r2SCAN+U and HSE06 predicts that KCoP3O9 (P-6c2, #188) has a largest longitudinal piezoelectric stress constant of 0.05 C/m², a maximum longitudinal piezoelectric coefficient d_33* of 0.6 pC/N, a maximum piezoelectric strain constant in shear of 1.2 pC/N, a magnitude of the hydrostatic piezoelectric strain constant of 0.0 pC/N, a maximum g_33 over all directions of 12.4 mV m/N and a maximum piezoelectric coupling k² for the thickness mode of 0.0 %.
r2SCAN + spin-orbit coupling predicts that quaternary Heusler TiFeCoAl (remark: The undoped crystal's own electrons and holes change the coefficient by 10 μV/K or more up to 10¹⁹ per cm³ at 600 K and up to 10²⁰ at 900 K, and the second set's often at heavier doping and lower temperature too. Those values hang on the gap, and on giving electrons and holes the same relaxation time. HSE06 gives these bands a gap of 1.43 eV) has an intrinsic S at room temperature of 99 μV/K, an intrinsic S at 600 K of 53 μV/K and an intrinsic S at 900 K of 34 μV/K.
r2SCAN + spin-orbit coupling gives Zn2SnSiAs4 (I-4, #82) (remark: The undoped crystal's own electrons and holes change the coefficient by 10 μV/K or more up to 10¹⁸ per cm³ at 900 K, and the second set's often at heavier doping and lower temperature too. Those values hang on the gap, and on giving electrons and holes the same relaxation time. r2SCAN usually makes a gap too narrow. HSE06 gives these bands a gap of 1.31 eV) an intrinsic S at 600 K of -503 μV/K and an intrinsic S at 900 K of -295 μV/K.
r2SCAN + spin-orbit coupling gives conduction-band electrons in MgHg2S3 (Cmc21, #36) a thermopower S with 1e+18 carriers/cm³ at room temperature of -260 μV/K, a thermopower S with 1e+19 carriers/cm³ at room temperature of -99 μV/K and a thermopower S with 1e+20 carriers/cm³ at room temperature of -28 μV/K.
r2SCAN + spin-orbit coupling predicts that holes in RbNdTa2O7 (P4/mmm, #123) has a highest power factor normalised by the relaxation time at room temperature of 12 ×10¹⁰ W/(m K² s), a highest power factor normalised by the relaxation time at 600 K of 35 ×10¹⁰ W/(m K² s) and a highest power factor normalised by the relaxation time at 900 K of 46 ×10¹⁰ W/(m K² s).
HSE06 + spin-orbit coupling gives holes in KNaTeO3·3H2O (P31c, #159) a thermopower S with 1e+18 carriers/cm³ at 600 K of 784 μV/K, a thermopower S with 1e+19 carriers/cm³ at 600 K of 585 μV/K, a thermopower S with 1e+20 carriers/cm³ at 600 K of 386 μV/K and a thermopower S with 1e+21 carriers/cm³ at 600 K of 182 μV/K.
DFT (PBEsol) gives Ca3Pd2Ga2 (Pbcm, #57) a plasma energy ħω_p along a of 1.5 eV, a plasma energy ħω_p in the b direction of 3.0 eV and a plasma energy along the c axis of 2.0 eV.
r2SCAN+rVV10 predicts that K6MnSe4 (P63mc) has a theoretical electronic band gap E_g in the nonpolar reference state of 1.69 eV.
r2SCAN + spin-orbit coupling gives electrons in BaZnCr2O8 (R-3) (remark: The electrons are so heavy that they may hop rather than move in bands, which the calculation assumes) a thermopower S with 1e+18 carriers/cm³ at 600 K of -817 μV/K, a thermopower S with 1e+19 carriers/cm³ at 600 K of -618 μV/K, a thermopower S with 1e+20 carriers/cm³ at 600 K of -420 μV/K and a thermopower S with 1e+21 carriers/cm³ at 600 K of -221 μV/K.
r2SCAN meta-GGA gives Cu3VSe4 (P-43m) an avg. on-site spring constant k of Cu of 92 N/m, an avg. on-site spring constant k of V of 295 N/m and an avg. on-site spring constant k of Se of 155 N/m.
HSE06 + spin-orbit coupling gives conduction-band electrons in Ag2CdSnSe4 (I-42m, #121) a thermopower S with 1e+18 carriers/cm³ at room temperature of -196 μV/K and a thermopower S with 1e+19 carriers/cm³ at room temperature of -67 μV/K.
r2SCAN meta-GGA gives Er3CuGeS7 (P63, #173) an effective longitudinal optical phonon frequency of 32 meV.